| crystal | space group | system | functional | remark | result |
|---|---|---|---|---|---|
| (11-20)-oriented CdZnTe2 surface | #156 | 6.8 Å thick | HSE06@PBE | - | electron affinity (EA) 3.37 eV |
| Ge2SiN4 | #9 | neutral Ge_Si center, 28-atom supercell, referenced to the pure elements | revPBE+D3 | doubtful: it includes the strain energy of another functional's geometry | formation energy 2.69 eV |
| PbSn4SeTe4 | #107 | - | GGA-PBE | doubtful: the gap is so narrow that the bands may be inverted | electron effective mass m* 0.47 m_e |
| Sc3InN4 | #139 | C_N center (next to 2 In and 4 Sc), 6.25% C-doped | r²SCAN | doubtful | total magnetization of the cell 0.219 Bohr magnetons; largest on-site spin moment 0.050 Bohr magnetons |